Calculated properties

alpha-WB [I41/amd]; r²SCAN; density of electronic states g(E) within roughly 0.4 eV on either side of the Fermi level 0.295 states/eV per atom
TiV3O8 [No. 8]; GGA-PBE; density of electronic states g(E) within roughly 0.4 eV on either side of the Fermi level 0.402 states/eV per atom; spin polarisation of the electronic states near the Fermi level 91.73 %; largest local spin magnetic moment μ_spin 0.837 μB; VO2–TiO2 mixing energy (C2/m endmembers as reference) 20.04 meV atom⁻¹
CuIn2O4 [No. 141]; GGA-PBEsol; density of electronic states g(E) within roughly 0.4 eV on either side of the Fermi level 0.529 states/eV per atom; spin polarisation of the electronic states near the Fermi level -68.60 %; largest local spin magnetic moment μ_spin 0.594 μB
Ti3C2Si [P63/mmc], neutral C vacancy, 48-atom cell; GGA-PBEsol; density of electronic states g(E) within roughly 0.4 eV on either side of the Fermi level 0.344 states/eV per atom
Co9Ag2Cu [No. 6]; r²SCAN; density of electronic states g(E) within roughly 0.4 eV on either side of the Fermi level 0.787 states/eV per atom; spin polarisation of the electronic states near the Fermi level -67.24 %; largest local spin magnetic moment μ_spin 1.966 μB
PtFeCoNi5 [No. 71]; revPBE; density of electronic states g(E) within roughly 0.4 eV on either side of the Fermi level 1.090 states/eV per atom; spin polarisation of the electronic states near the Fermi level -60.00 %; largest local spin magnetic moment μ_spin 2.957 μB
In4AlB3Sb4As4 [Imm2]; PBE+D3(BJ); density of electronic states g(E) within roughly 0.4 eV on either side of the Fermi level 0.171 states/eV per atom
AgNiAl [No. 107], substitutional Co impurity at the Ni site, on 1 of 9 sublattice sites; GGA-PBE; density of electronic states g(E) within roughly 0.4 eV on either side of the Fermi level 0.433 states/eV per atom; spin polarisation of the electronic states near the Fermi level -5.12 %; net μ_spin per cell 0.668 μB; largest local spin magnetic moment μ_spin 0.610 μB